First-principles data

Calculations on the rhombohedral PtNi₂Si₄(112̄0) surface (space group R3̄m, no. 166) (t_film = 3.7 Å) with SCAN+rVV10 yield a work function of 5.19 eV.
Calculations on a neutral O vacancy in LiO (space group P42/mnm) (32-atom cell, Li-rich) with r2SCAN+D3(BJ) yield a defect formation energy of -2.37 eV.
With PET-OMat-S (machine-learned potential), we obtain for the point defect Te_P in NaCl-type plutonium phosphide (1 out of 16) a substitution energy of 0.60 eV.
With r²SCAN, we obtain for Pb substituting for Li (site 1 of 2) in Li2MgMnF6 (space group R3) (1 in 8) a lattice constant a of 5.280 Å, a lattice constant c of 13.86 Å, a mean distance from the doped site to its 3 nearest neighbours of 2.362 Å and a change in volume per atom of 6.909 %.
Calculations on triclinic Pd₂Si₅GeP₄ (space group P1, no. 1) with r²SCAN yield a density of 4.359 g/cm³, a mean distance to the nearest neighbour of 2.303 Å, a lattice constant a of 4.887 Å, a lattice constant b of 5.575 Å, a lattice constant c of 8.119 Å and a mean distance from Si to its 4 nearest neighbours of 2.352 Å.
With r2SCAN+SOC, we obtain for the point defect Mo_In in L12 Pt₃In (space group Pm3̄m, no. 221) (1 out of 8) a substitution energy of 0.00 eV.
Calculations on the (10-10) surface of La2PdAl6 (space group P-3m1) (10.5 Å film) with HISS yield a calculated band gap of 0.00 eV.
With HSE, we obtain for the neutral point defect V_Zr in cubic ZrTi₃N (space group Pm3̄m, no. 221) (periodic cell with 35 atoms) a density of states within about 0.4 eV of the Fermi level of 0.673 states/eV per atom.
With PBEsol+SOC, we obtain for the point defect Co_Hf in c-trihafnium tetranitride (1 out of 12) (remark: doubtful) a net spin moment of the cell of 0.177 μB, a largest spin moment on one atom of 0.076 μB and a largest orbital moment on one atom, in size of 0.006 μB.
With r²SCAN, we obtain for LaScO3 (space group R3c) an energy of formation of -3.86 eV per atom.
Calculations on the cubic SrAgBi(110) surface (space group F4̄3m, no. 216) (t_film = 5.0 Å) with r²SCAN yield an electron affinity of 2.79 eV.
Calculations on the point defect Zr_La in rhombohedral La₃YO₆ (space group R3̄, no. 148) (1 out of 12) with r2SCAN+D3(BJ) yield a net spin moment of the cell of 1 μB and a largest spin moment on one atom of 0.056 μB.
With LAK, we obtain for a sheet of CdAt2 (space group R-3m) (2 layers) a mean electron mass of 0.16 electron masses.
With HISS, we obtain for the monoclinic MgAl₂GeO₆(100) surface (space group C2/c, no. 15) (t_film = 7.9 Å) an electron affinity of 3.38 eV.
Calculations on the rhombohedral Zn₃Al(112̄0) surface (space group R3̄m, no. 166) (t_film = 7.0 Å) with r²SCAN yield a density of states within about 0.2 eV of the Fermi level of 0.376 states/eV per atom.
Calculations on the orthorhombic Pt₂GeBi(010) surface (space group Pbcm, no. 57) (t_film = 10.9 Å) with HSE yield a density of states within about 0.2 eV of the Fermi level of 0.415 states/eV per atom.
Calculations on Br substituting for Cl in a sheet of SbSeCl (1 in 12) with HISS+SOC (remark: doubtful) yield an electron affinity of 4.46 eV.
With BEEF-vdW, we obtain for the neutral point defect V_Ni (site 3 of 3) in tetragonal Ni₈In₂Bi (space group P4/mmm, no. 123) (44-atom supercell, elemental reference states) (remark: doubtful: it includes the strain energy of another functional's geometry) a defect formation energy of 0.25 eV.
With HSE, we obtain for the (10-11) surface of Y2Ga3Al3 (space group R-3m) (10.4 Å film) (remark: doubtful: it includes the strain energy of another functional's geometry) a surface energy of 1.05 J/m².
Calculations on Sb substituting for Se in PbB2Se4 (space group I422) (1 in 16) with HSE yield a calculated widest gap near the Fermi level of 1.755 eV and a calculated gap between filled and empty levels of 0.000 eV.
Calculations on a (010) film of Ba2YS3 (about 13 Å thick (on the ordered crystal's own axes), with Te for the outermost S) with rev-vdW-DF2 yield a work function of 3.49 eV.
Calculations on the rhombohedral Sc₂In₃N₅(112̄0) surface (space group R3m, no. 160) (t_film = 3.5 Å) with PET-OMAD-S (machine-learned potential) yield a surface energy of 1.32 J/m².
With MACE-MPA-0 (machine-learned potential), we obtain for CaNiO (space group P42/mmc) a volume of 16.2 Å³ per atom.
Calculations on orthorhombic ZrNbMo (space group Imma, no. 74) with MACE-MPA-0 (machine-learned potential) yield a shear modulus (Hill average) of 53.87 GPa, a Young's modulus (Hill average) of 143.5 GPa and a Poisson's ratio (Hill average) of 0.332.
Calculations on the (010) surface of VHf3NbC5 (space group Imm2) (4.5 Å film) with rev-vdW-DF2 (remark: doubtful: it includes the strain energy of another functional's geometry) yield a surface energy of 2.15 J/m².
Calculations on tetragonal Y₂Pt₂Bi (space group P4/mbm, no. 127) with r2SCAN+SOC (remark: doubtful) yield a density of states within about 0.4 eV of the Fermi level of 0.404 states/eV per atom.
Calculations on the cubic Na₂LiRhH₆(110) surface (space group Fm3̄m, no. 225) (t_film = 10.2 Å) with HSEsol yield an ionization potential of 6.24 eV.
Calculations on the (110) surface of RuPtP (space group F-43m) (15.7 Å film) with PET-MAD-S 1.6 (machine-learned potential) yield a surface energy of 1.87 J/m².
With rVV10, we obtain for a sheet of tetragonal VTe₄ (space group P4/nbm, no. 125) (number of layers: 2) a net moment of 0.23 μB per atom.
Calculations on InBi (space group P4/nmm) with HSE yield a density of states within about 0.4 eV of the Fermi level of 0.271 states/eV per atom.
With HSE, we obtain for a neutral O interstitial in Ti5Co3 (space group P63/mcm) (32-atom cell) a density of states within about 0.4 eV of the Fermi level of 0.726 states/eV per atom.
With r²SCAN, we obtain for Bi substituting for Se in BaTeSe2 (space group P4mm) (6.25% Bi) (remark: doubtful) a density of states within about 0.4 eV of the Fermi level of 0.251 states/eV per atom.